First-principles data

Ag2MgScF7 [Imm2, orthorhombic] by r²SCAN => mass per unit volume 4.59 g/cc, formation energy with respect to competing phases 8 meV/atom, E_coh per atom 4.62 eV/atom
ThRuSi3 [I4mm, tetragonal] by r²SCAN => mass per unit volume 7.83 g/cc, formation energy with respect to competing phases -29 meV/atom, E_coh per atom 6.00 eV/atom, density of states at the Fermi level 0.32 per eV per atom
Ti3Si [P6_3/mmc, hexagonal] by r²SCAN => mass per unit volume 4.61 g/cc, formation energy with respect to competing phases 59 meV/atom, E_coh per atom 5.16 eV/atom, density of states at the Fermi level 0.82 per eV per atom
tetragonal SiS2 [I-42d] by r2SCAN+rVV10 => mass per unit volume 2.35 g/cc, formation energy with respect to competing phases 7 meV/atom, E_coh per atom 4.40 eV/atom [experiment: SiS2 (Ibam): cohesive energy 4.21 eV per atom (heats of formation); SiS2 (orthorhombic, Ibam): density 2.04 g/cm³]
NaBaNb2O6 [P4/mmm] by r²SCAN => mass per unit volume 5.61 g/cc, formation energy with respect to competing phases 0 meV/atom, E_coh per atom 6.23 eV/atom, density of states at the Fermi level 0.18 per eV per atom
CaAuSb [P6_3/mmc, hexagonal] by r2SCAN+rVV10 => mass per unit volume 7.91 g/cc, formation energy with respect to competing phases 10 meV/atom, E_coh per atom 3.84 eV/atom, density of states at the Fermi level 0.04 per eV per atom
Ni3Sn-type La3Al [P6_3/mmc, hexagonal] by r²SCAN => mass per unit volume 5.95 g/cc, formation energy with respect to competing phases -26 meV/atom, E_coh per atom 4.11 eV/atom, density of states at the Fermi level 1.15 per eV per atom [experiment: density 5.971 g/cm³ (hexagonal, X-ray density)]
orthorhombic nickel monosilicide [Pnma, orthorhombic] by r²SCAN => mass per unit volume 6.06 g/cc, formation energy with respect to competing phases -29 meV/atom, E_coh per atom 5.12 eV/atom, density of states at the Fermi level 0.25 per eV per atom [experiment: density 5.93 g/cm³]
Mn3B2 [P4/mbm] by r²SCAN => mass per unit volume 7.00 g/cc, formation energy with respect to competing phases 78 meV/atom, E_coh per atom 4.71 eV/atom, density of states at the Fermi level 0.58 per eV per atom
K2ZnH4 (potassium tetrahydridozincate) [Pnma, orthorhombic] by r²SCAN => mass per unit volume 2.16 g/cc, formation energy with respect to competing phases -51 meV/atom, E_coh per atom 2.11 eV/atom
ZrAsS [P4/nmm, tetragonal] by HSE06+D3 => mass per unit volume 6.35 g/cc, formation energy with respect to competing phases 109 meV/atom
YUS2 [R-3m, rhombohedral] by r²SCAN => mass per unit volume 7.54 g/cc, formation energy with respect to competing phases 3 meV/atom, E_coh per atom 5.88 eV/atom, density of states at the Fermi level 0.61 per eV per atom
CsCrF4 [P-62m, hexagonal] by r2SCAN+U => mass per unit volume 4.19 g/cc, formation energy with respect to competing phases -23 meV/atom
LuB2C [Pbam, orthorhombic] by r²SCAN => mass per unit volume 8.59 g/cc, formation energy with respect to competing phases -15 meV/atom, E_coh per atom 6.71 eV/atom, density of states at the Fermi level 0.18 per eV per atom
Li2SiO3 [Cmc21] by r²SCAN => mass per unit volume 2.55 g/cc, formation energy with respect to competing phases -42 meV/atom, E_coh per atom 5.46 eV/atom [experiment: density 2.52 g/cm³ (298 K)]
BaSi4O9 [P-6c2, hexagonal] by r2SCAN+rVV10 => mass per unit volume 3.83 g/cc, formation energy with respect to competing phases -5 meV/atom, E_coh per atom 6.52 eV/atom
LiScO2 (lithium scandium oxide) [I4_1/amd, tetragonal] by r²SCAN => mass per unit volume 3.44 g/cc, formation energy with respect to competing phases -68 meV/atom, E_coh per atom 6.06 eV/atom
orthorhombic iron disilicide by r²SCAN => mass per unit volume 5.08 g/cc, formation energy with respect to competing phases -100 meV/atom, E_coh per atom 4.95 eV/atom [experiment: density 4.93 g/cm³ (β, orthorhombic, X-ray)]
Hf3ZrO8 [I-42m, tetragonal] by r2SCAN+rVV10 => mass per unit volume 9.46 g/cc, formation energy with respect to competing phases 37 meV/atom, E_coh per atom 7.88 eV/atom
Sr3(BO3)2 [R-3c] by r²SCAN => mass per unit volume 4.26 g/cc, formation energy with respect to competing phases -80 meV/atom, E_coh per atom 6.24 eV/atom
Ba2NdCu3O6 [P4/mmm, tetragonal] by r²SCAN => mass per unit volume 6.49 g/cc, formation energy with respect to competing phases -18 meV/atom, density of states at the Fermi level 0.12 per eV per atom
NaGaO2 (sodium metagallate) [Pna2_1, orthorhombic] by r²SCAN => mass per unit volume 3.95 g/cc, formation energy with respect to competing phases -118 meV/atom, E_coh per atom 4.46 eV/atom [experiment: density 3.91 g/cm³ (β-NaFeO2 type)]
Ni7PdSi8 [P-1] by r²SCAN => mass per unit volume 6.27 g/cc, formation energy with respect to competing phases 21 meV/atom, E_coh per atom 5.09 eV/atom, density of states at the Fermi level 0.27 per eV per atom
Pd3Pb2Te2 [Pmmn, orthorhombic] by r2SCAN+rVV10 => mass per unit volume 9.89 g/cc, formation energy with respect to competing phases 7 meV/atom, E_coh per atom 3.88 eV/atom, density of states at the Fermi level 0.23 per eV per atom [experiment: density 9.9 g/cm³ (pašavaite, orthorhombic)]
V3GaN [Cmcm, orthorhombic], nonmagnetic calculation by r²SCAN => mass per unit volume 6.68 g/cc, E_coh per atom 5.10 eV/atom, density of states at the Fermi level 0.676 per eV per atom
quadruple perovskite Cu3Mn4ThO12 by r²SCAN => mass per unit volume 7.02 g/cc, formation energy with respect to competing phases 3 meV/atom, E_coh per atom 5.23 eV/atom, density of states at the Fermi level 0.21 per eV per atom
Ga2GeTe [I-42d, tetragonal] by r2SCAN+rVV10 => mass per unit volume 5.39 g/cc, formation energy with respect to competing phases -15 meV/atom, E_coh per atom 3.38 eV/atom
LiMgPtGe [F-43m, cubic] by r²SCAN => mass per unit volume 8.35 g/cc, formation energy with respect to competing phases -8 meV/atom, E_coh per atom 3.86 eV/atom, density of states at the Fermi level 0.28 per eV per atom
Ni6SnTe2 [I4mm, tetragonal] by r²SCAN => mass per unit volume 8.86 g/cc, formation energy with respect to competing phases 38 meV/atom, E_coh per atom 4.11 eV/atom, density of states at the Fermi level 0.56 per eV per atom
SrGa4 [I4/mmm, tetragonal] by r²SCAN => mass per unit volume 5.82 g/cc, formation energy with respect to competing phases -51 meV/atom, E_coh per atom 3.11 eV/atom, density of states at the Fermi level 0.19 per eV per atom
C2H9P2O6N [P-1] by r2SCAN+rVV10 => mass per unit volume 1.96 g/cc, formation energy with respect to competing phases 76 meV/atom, E_coh per atom 4.34 eV/atom
CrB-type yttrium monosilicide by r²SCAN => mass per unit volume 4.47 g/cc, formation energy with respect to competing phases -77 meV/atom, E_coh per atom 5.29 eV/atom, density of states at the Fermi level 0.48 per eV per atom [experiment: density 4.515 g/cm³ (X-ray)]